Computed values

## β-Ga2O3/β-AlGaO3 interface, strained to β-Ga2O3 (010)
a dielectric-dependent hybrid+SOC results
remark: this method failed a lab check: barrier for holes
VBO (first layer relative to the second layer): 0.017 eV

## In0.1875Al0.4375Ga0.375N/GaN interface, strained to GaN (10−10)
HSE06+SOC results
remark: this method failed a lab check: barrier for holes
VBO (first layer relative to the second layer): -0.102 eV

## BiSc0.5Al0.5O3/AgNbO3 interface, strained to Ba0.5Pb0.5TiO3 (001)
a dielectric-dependent hybrid+SOC results
VBO (first layer relative to the second layer): -0.272 eV
computed bandgap of the first layer: 3.551 eV
computed bandgap of the second layer: 2.268 eV

## Al0.4375Ga0.5625N/In0.0625Al0.75Ga0.1875N on GaN(0001)
HSE06+SOC results
remark: this method failed a lab check: barrier for holes
VBO (first layer relative to the second layer): 0.156 eV

## β-Ga0.5Al1.5O3/β-Ga1.25Al0.75O3 interface, strained to β-Al0.5Ga1.5O3 (−201)
a dielectric-dependent hybrid+SOC results
remark: this method failed a lab check: barrier for holes
VBO (first layer relative to the second layer): -0.262 eV

## In0.25Al0.3125Ga0.4375N/Al0.5Ga0.5N on GaN(0001)
HSE06+SOC results
remark: this method failed a lab check: barrier for holes
VBO (first layer relative to the second layer): 0.318 eV

## β-Al1.5In0.25Ga0.25O3/β-Al0.5Ga1.5O3 on β-Ga2O3(001)
a dielectric-dependent hybrid+SOC results
remark: this method failed a lab check: barrier for holes
VBO (first layer relative to the second layer): -0.299 eV

## β-Ga1.5Al0.5O3/β-Al0.5In0.25Ga1.25O3 interface, strained to β-Al0.5In0.25Ga1.25O3 (−201)
a dielectric-dependent hybrid+SOC results
remark: this method failed a lab check: barrier for holes
VBO (first layer relative to the second layer): -0.147 eV

## ZnTe0.375Se0.625/In0.5625Al0.4375As0.875P0.125 interface, strained to InP (110)
HSE06+SOC results
VBO (first layer relative to the second layer): -0.195 eV
computed bandgap of the first layer: 1.740 eV
computed bandgap of the second layer: 1.394 eV

## β-Al0.25In0.5Ga1.25O3/β-In0.25Ga1.75O3 on β-Al0.25In0.5Ga1.25O3(010)
a dielectric-dependent hybrid+SOC results
remark: this method failed a lab check: barrier for holes
VBO (first layer relative to the second layer): 0.103 eV

## La0.5Bi0.5Al0.25Sc0.75O3/PbTiO3 interface, strained to PbTiO3 (001)
a dielectric-dependent hybrid+SOC results
VBO (first layer relative to the second layer): -0.147 eV
computed bandgap of the first layer: 3.676 eV
computed bandgap of the second layer: 2.467 eV

## In0.3125Al0.3125Ga0.375As0.3125P0.6875/Zn0.6875Mg0.3125S0.1875Se0.8125 interface, strained to Ge (110)
HSE06+SOC results
VBO (first layer relative to the second layer): 0.915 eV
computed bandgap of the first layer: 2.033 eV
computed bandgap of the second layer: 2.725 eV